First-principles data

Calculations on the recoil ejection of Ga(OH) from the surface of rearranged form of amorphous InGaZnO4 with OH (kick along the outward normal to the group Ga(OH) as a whole, which has 3 Ga-O bonds to the surface and whose Ga lies 2.48 Å below the highest atom, 1.16 nm² cell at 0 K) with r2SCAN (remark: a learned potential made the glass) yield a mean length of its Ga-O bonds to the surface (before the kick) of 1.87 Å, a Ga-O bond length within the group (before the kick) of 1.83 Å, a O-H bond length within the group (before the kick) of 0.97 Å, an initial net Bader charge of the group of 1.24 e, an atoms-in-molecules (AIM) charge on the kicked Ga before the impulse of 1.90 e and an average net atomic charge (Bader) per O atom bonded to it before the recoil is applied of -1.28 e.